First-principles data

Formula	Case	Functional	Remark	ΔE_r averaged over coverage from 0 to this value [eV]
Cl-covered Pt(111) at a coverage of 15.0 Cl atoms/nm², starting from the clean surface	reaction HCl(g) → Cl(surface) + 1/2 H2(g), 0.80 nm² surface cell	r2SCAN+rVV10	this method missed its lab check; a rebuilt layer, which a real surface needn't reach; r2SCAN+rVV10's magnetism here may be an artefact	-0.21
initially bare Ir(111), after adsorbing 11.8 H per nm²	reaction H(g) → H(surface), 0.76 nm² cell	rev-vdW-DF2//r2SCAN+rVV10	r2SCAN+rVV10 missed its lab check	-2.83
Si(100)(2×1)-H (one H atop each dimer atom) with 5.1 Cl per nm² substituted for H	reaction H(surface) + 1/2 Cl2(g) → Cl(surface) + 1/2 H2(g), 1.18 nm² surface cell	RPBE//r2SCAN+rVV10	r2SCAN+rVV10 missed its lab check on metals	-1.50
initially bare Rh(100), after adsorbing 13.9 O per nm²	reaction O(g) → O(surface), 1.15 nm² cell	rev-vdW-DF2//r2SCAN+rVV10	r2SCAN+rVV10 missed its lab check; a rebuilt layer, which a real surface needn't reach	-4.76